At the LAK ΔSCF on r2SCAN geometries level, an In atom (neighbours O at 2.13, 2.17, 2.20, 2.34 and 2.42 Å; H at 1.80 Å; nearest metal In at 3.23 Å; 1.8 Å from the defect) at an O vacancy holding two H (charge 0; as two H on metals; the missing O was bonded to 3 In; nearest metals In at 2.0 Å, In at 2.3 Å, In at 2.5 Å, Zn at 2.9 Å and In at 3.4 Å) in amorphous oxide of In and Zn in the atomic ratio 5:1 (remark: not checked against measurements; a learned potential made the glass) shows an In 3d XPS binding energy shift vs. the mean over In atoms in the defect-free film of 0.08 eV. At the HSE06 ΔSCF on r2SCAN geometries level, an In atom (neighbours O at 2.04, 2.09, 2.13, 2.13 and 2.39 Å; nearest metal Ga at 3.12 Å; 2.67 Å from the defect) at an O vacancy (charge +2; the missing O was bonded to 1 In and 2 Ga; nearest metals Ga at 2.5 Å, In at 2.7 Å, In at 3.4 Å, Ga at 3.6 Å and Ga at 3.7 Å) in amorphous oxide of In and Ga in the atomic ratio 1:5 (remark: not checked against measurements; a learned potential made the glass; includes a lasting rearrangement of the glass; without the cell's charged background, about 0.2 eV higher per unit of positive charge) shows an In 3d XPS binding energy shift vs. the mean over In atoms in the defect-free film of 0.47 eV. At the HSE06 ΔSCF on r2SCAN geometries level, an In atom (neighbours O at 2.08, 2.14, 2.19, 2.22, 2.22 and 2.23 Å; nearest metal In at 3.15 Å; 2.58 Å from the defect) at interstitial H (charge +1; as a hydroxyl; nearest metals In at 2.6 Å, In at 2.6 Å, In at 2.6 Å, In at 2.8 Å and In at 3.2 Å) in amorphous oxide of In and Ga in the atomic ratio 3:1 (remark: not checked against measurements; a learned potential made the glass; includes a lasting rearrangement of the glass; without the cell's charged background, about 0.2 eV higher per unit of positive charge) shows an In 3d XPS binding energy shift vs. the mean over In atoms in the defect-free film of -0.31 eV. According to r2SCAN ΔSCF, an In atom (neighbours O at 2.08, 2.13, 2.18 and 2.29 Å; H at 1.81 Å; nearest metal In at 3.09 Å; 1.81 Å from the defect) at an O vacancy holding one H (charge +1; as H on metal; the missing O was bonded to 3 In and 1 Zn; nearest metals In at 2.0 Å, In at 2.3 Å, Zn at 2.6 Å, In at 2.7 Å and In at 3.6 Å) in amorphous oxide of In and Zn in the atomic ratio 1:3 (remark: not checked against measurements; a learned potential made the glass; without the cell's charged background, about 0.2 eV higher per unit of positive charge) has an In 3d XPS binding energy shift vs. the mean over In atoms in the defect-free film of 0.18 eV. At the LAK ΔSCF on r2SCAN geometries level, an In atom (with a share of the trapped electrons; neighbours O at 2.16, 2.17, 2.20 and 2.64 Å; nearest metal In at 2.83 Å; 4.54 Å from the defect) at interstitial H (charge -1; as a hydroxyl; nearest metals Ga at 2.5 Å, In at 2.6 Å, In at 2.7 Å, Ga at 2.8 Å and In at 3.5 Å) in amorphous In-Ga oxide (In:Ga = 2:1) (remark: not checked against measurements; a learned potential made the glass; it may ionize in a larger cell; metals trap two of the electrons, and in HSE06 such forms are almost never as stable as charge +1; without the cell's charged background, about 0.2 eV higher per unit of positive charge) shows an In 3d XPS binding energy shift vs. the mean over In atoms in the defect-free film of -0.58 eV. At the HSE06 ΔSCF on r2SCAN geometries level, an In atom (neighbours O at 2.18, 2.21, 2.23, 2.29 and 2.43 Å; H at 1.72 Å; nearest metal Ga at 3.04 Å; 1.72 Å from the defect) at interstitial H (charge -1; as H on metal; nearest metals In at 1.7 Å, In at 3.0 Å, Ga at 3.1 Å, Ga at 3.3 Å and Ga at 3.6 Å) in amorphous phase of In-Ga-Zn-O with 2:3:1 cation stoichiometry (remark: not checked against measurements; a learned potential made the glass; usually not the lowest form at this charge; without the cell's charged background, about 0.2 eV higher per unit of positive charge) shows an In 3d XPS binding energy shift vs. the mean over In atoms in the defect-free film of -0.26 eV. According to LAK ΔSCF on r2SCAN geometries, an In atom (neighbours O at 2.07, 2.08, 2.09 and 2.31 Å; H at 1.83 Å; nearest metal In at 3.28 Å; 1.83 Å from the defect) at an O vacancy holding one H (charge -1; as H on metal; the missing O was bonded to 3 In and 1 Ga; nearest metals Ga at 1.7 Å, In at 2.0 Å, In at 2.4 Å, In at 2.7 Å and In at 2.9 Å) in amorphous oxide of In and Ga in the atomic ratio 1:1 (remark: not checked against measurements; a learned potential made the glass; the structure isn't a minimum in HSE06; it may ionize in a larger cell; metals trap two of the electrons, and in HSE06 such forms are almost never as stable as charge +1; without the cell's charged background, about 0.2 eV higher per unit of positive charge) has an In 3d XPS binding energy shift vs. the mean over In atoms in the defect-free film of -0.14 eV. According to HSE06 ΔSCF on r2SCAN geometries, an In atom (neighbours O at 2.05, 2.15, 2.35 and 2.47 Å; H at 1.69 Å; nearest metal Ga at 3.12 Å; 1.69 Å from the defect) at an O vacancy holding one H (charge -1; as H on metal; the missing O was bonded to 2 In and 2 Ga; nearest metals Ga at 1.6 Å, Ga at 1.7 Å, In at 2.5 Å, In at 2.9 Å and In at 3.5 Å) in amorphous phase of In-Ga-Zn-O with 3:2:1 cation stoichiometry (remark: not checked against measurements; a learned potential made the glass; metals trap two of the electrons, and in HSE06 such forms are almost never as stable as charge +1; includes a lasting rearrangement of the glass; without the cell's charged background, about 0.2 eV higher per unit of positive charge) has an In 3d XPS binding energy shift vs. the mean over In atoms in the defect-free film of -0.11 eV. According to r2SCAN ΔSCF, an In atom (neighbours O at 2.08, 2.14, 2.20, 2.28 and 2.30 Å; H at 1.91 Å; nearest metal Zn at 2.99 Å; 1.91 Å from the defect) at interstitial H (charge -1; as H on metal; nearest metals In at 1.9 Å, In at 2.0 Å, Zn at 2.9 Å, In at 3.1 Å and In at 3.1 Å) in amorphous oxide of In and Zn in the atomic ratio 2:1 (remark: not checked against measurements; a learned potential made the glass; usually not the lowest form at this charge; without the cell's charged background, about 0.2 eV higher per unit of positive charge) has an In 3d XPS binding energy shift vs. the mean over In atoms in the defect-free film of -0.14 eV. At the LAK ΔSCF on r2SCAN geometries level, an In atom (with a share of the trapped electrons; neighbours O at 2.06, 2.24, 2.24 and 2.38 Å; nearest metal In at 3.19 Å; 3.72 Å from the defect) at interstitial H (charge -1; as a hydroxyl; nearest metals In at 2.6 Å, In at 2.7 Å, In at 2.7 Å, In at 2.8 Å and In at 2.9 Å) in amorphous In<sub>2</sub>O<sub>3</sub> (remark: not checked against measurements; a learned potential made the glass; it may ionize in a larger cell; metals trap two of the electrons, and in HSE06 such forms are almost never as stable as charge +1; includes a lasting rearrangement of the glass; without the cell's charged background, about 0.2 eV higher per unit of positive charge) shows an In 3d XPS binding energy shift vs. the mean over In atoms in the defect-free film of -0.48 eV. According to HSE06 ΔSCF on r2SCAN geometries, a Rh<sub>In</sub> center in zinc blende indium(III) phosphide (charge +2, atom: In with 4 P at 2.55 to 2.65 Å, 4.1 Å from the defect) (remark: such values missed their lab check, which had only other elements; one k-point can split like atoms by about 0.3 eV) has an In 3d core-level binding energy shift from the defect-free crystal of 0.44 eV. According to r2SCAN ΔSCF, an In atom (with a share of the trapped electrons; neighbours O at 2.09, 2.14 and 2.19 Å; nearest metal Ga at 3.04 Å; 4.76 Å from the defect) at an O vacancy holding one H (charge -1; as H on metal; the missing O was bonded to 1 In and 2 Zn; nearest metals Zn at 1.8 Å, Zn at 2.0 Å, In at 2.1 Å, In at 3.3 Å and Ga at 3.4 Å) in amorphous In-Ga-Zn oxide (In:Ga:Zn = 3:1:2) (remark: not checked against measurements; a learned potential made the glass; it may ionize in a larger cell; metals trap two of the electrons, and in HSE06 such forms are almost never as stable as charge +1; without the cell's charged background, about 0.2 eV higher per unit of positive charge) has an In 3d XPS binding energy shift vs. the mean over In atoms in the defect-free film of -0.83 eV. According to r2SCAN ΔSCF, In<sub>Ga</sub>–Ga<sub>i</sub> in monoclinic gallia (charge +3, on the Ga site with 4 O at 1.84 to 1.87 Å and the Ga site with 6 O at 1.94 to 2.07 Å, atom: In with 6 O at 2.08 to 2.22 Å, part of the defect) (remark: such values missed their lab check, which had only other elements) has an In 3d BE shift referenced to the indium-on-gallium defect with charge 0 of 1.18 eV, an initial-state contribution to the In 3d core-level shift relative to substitutional In on the Ga site in charge state 0 of 1.19 eV and a final-state contribution to the In 3d core-level shift relative to In on the Ga site in charge state 0 of -0.01 eV. At the PBEsol ΔSCF on HSE06 geometries level, an In atom (bonded to 5 O at 2.07 to 2.19 Å; 2.7 Å from the defect's centre; 6.1 Å into the amorphous InGaZnO4 from the interface) at an O vacancy with added 2 H (charge +4; 6.3 Å into the amorphous InGaZnO4 from the interface) in a stack of amorphous Al2O3 on amorphous InGaZnO4 (remark: atoms' shifts narrowly missed their lab check; one small model of the interface; includes a wider rearrangement of the stack; an unsure alignment; the passivant doesn't stay bonded at the defect) shows an E<sub>B</sub> − ⟨E<sub>B</sub>⟩ for In 3d (average taken inside the amorphous InGaZnO<sub>4</sub> without the defect) of 0.65 eV, an initial-state part of ΔE<sub>B</sub>(In 3d) w.r.t. the mean E<sub>B</sub> of interior sites in amorphous InGaZnO<sub>4</sub> with the defect absent of 0.65 eV and a final-state shift ΔE<sub>FS</sub>(In 3d) vs. the mean line inside a-InGaZnO<sub>4</sub> without the defect of 0.00 eV. According to r2SCAN ΔSCF, an In atom (with a share of the trapped electrons; neighbours O at 2.07, 2.24, 2.25 and 2.36 Å; nearest metal Zn at 2.56 Å; 3.49 Å from the defect) at interstitial H (charge -1; as a hydroxyl; nearest metals Zn at 2.6 Å, In at 2.9 Å, In at 2.9 Å, Ga at 3.0 Å and In at 3.1 Å) in amorphous In-Ga-Zn oxide (In:Ga:Zn = 3:1:1) (remark: not checked against measurements; a learned potential made the glass; it may ionize in a larger cell; metals trap two of the electrons, and in HSE06 such forms are almost never as stable as charge +1; without the cell's charged background, about 0.2 eV higher per unit of positive charge) has an In 3d XPS binding energy shift vs. the mean over In atoms in the defect-free film of -0.57 eV. According to r2SCAN ΔSCF, an In atom (neighbours O at 2.12, 2.12, 2.15, 2.15, 2.20 and 2.30 Å; nearest metal Zn at 3.02 Å; 2.78 Å from the defect) at interstitial H (charge +1; as a hydroxyl; nearest metals In at 2.5 Å, Zn at 2.6 Å, In at 2.6 Å, Zn at 2.7 Å and Zn at 2.8 Å) in amorphous phase of In-Ga-Zn-O with 2:1:3 cation stoichiometry (remark: not checked against measurements; a learned potential made the glass; without the cell's charged background, about 0.2 eV higher per unit of positive charge) has an In 3d XPS binding energy shift vs. the mean over In atoms in the defect-free film of 0.03 eV. According to HSE06 ΔSCF on r2SCAN geometries, In<sub>Hf</sub>–Ta<sub>Hf</sub> in monoclinic hafnium dioxide (charge 0, atom: In with 7 O at 2.10 to 2.38 Å, part of the defect) (remark: such values missed their lab check, which had only other elements) has an In 3d BE shift referenced to the indium-on-hafnium defect with charge -1 of 0.28 eV. According to HSE06 ΔSCF on r2SCAN geometries, an In atom (neighbours O at 2.12, 2.14, 2.15, 2.18, 2.30 and 2.33 Å; nearest metal Zn at 2.93 Å; 3.96 Å from the defect) at an O vacancy (charge +2; the missing O was bonded to 4 In; nearest metals In at 2.1 Å, In at 2.2 Å, In at 2.5 Å, In at 2.7 Å and In at 3.0 Å) in amorphous In-Ga-Zn oxide (In:Ga:Zn = 10:1:1) (remark: not checked against measurements; a learned potential made the glass; includes a lasting rearrangement of the glass; without the cell's charged background, about 0.2 eV higher per unit of positive charge) has an In 3d XPS binding energy shift vs. the mean over In atoms in the defect-free film of -0.22 eV. At the r2SCAN ΔSCF level, an In atom (with a share of the trapped electrons; neighbours O at 2.14, 2.20, 2.23 and 2.23 Å; nearest metal Zn at 2.58 Å; 1.97 Å from the defect) at an O vacancy with one H 3.0 Å away (charge -1; as H on metal; the missing O was bonded to 1 In, 1 Ga and 1 Zn; the metals nearest to the vacant site are Zn at 1.6 Å, In at 2.0 Å, Ga at 2.5 Å, Zn at 3.1 Å and Zn at 3.5 Å) in amorphous phase of InGaZnO<sub>4</sub> (270 K/ps quench) (remark: not checked against measurements; a learned potential made the glass; it may ionize in a larger cell; metals trap two of the electrons, and in HSE06 such forms are almost never as stable as charge +1; includes a lasting rearrangement of the glass; without the cell's charged background, about 0.2 eV higher per unit of positive charge) shows an In 3d XPS binding energy shift vs. the mean over In atoms in the defect-free film of -0.72 eV. At the r2SCAN ΔSCF level, the metal atom (of those within 4 Å) whose 1s level changes most at an O vacancy (charge +2) in amorphous In-Ga oxide (In:Ga = 1:2) (remark: not checked against measurements; a learned potential made the glass; without the cell's charged background, about 0.2 eV higher per unit of positive charge; some sites include a lasting rearrangement of the glass) shows a ΔE<sub>B</sub>(In 3d) relative to the In average in the defect-free film (minimum of 16 In sites) of -0.17 eV and an In 3d chemical shift with respect to the average In 3d binding energy in the defect-free film, highest of 16 sites where that atom is indium of 0.63 eV. According to LAK ΔSCF on r2SCAN geometries, an In atom (with a share of the trapped electrons; neighbours O at 2.15, 2.18, 2.20, 2.27 and 2.31 Å; nearest metal Zn at 2.62 Å; 2.53 Å from the defect) at interstitial H (charge -1; as a hydroxyl; nearest metals Ga at 2.4 Å, In at 2.5 Å, Ga at 2.5 Å, Zn at 2.6 Å and Zn at 2.6 Å) in amorphous phase of In-Ga-Zn-O with 5:1:6 cation stoichiometry (remark: not checked against measurements; a learned potential made the glass; it may ionize in a larger cell; metals trap two of the electrons, and in HSE06 such forms are almost never as stable as charge +1; includes a lasting rearrangement of the glass; without the cell's charged background, about 0.2 eV higher per unit of positive charge) has an In 3d XPS binding energy shift vs. the mean over In atoms in the defect-free film of -0.67 eV.